First-principles data

1. GeBi₂S₂Te₂ (#160): rev-vdW-DF2 ΔE_f -0.30 eV atom⁻¹
2. Li₂GaPTe (#123): PET-OMAD-S (machine-learned potential) ΔE_f -0.47 eV atom⁻¹